Calculated properties

Within r²SCAN+rVV10, the (0001) surface of KCu4Sb2 (R-3m) is found to have a work function of 1.59 eV.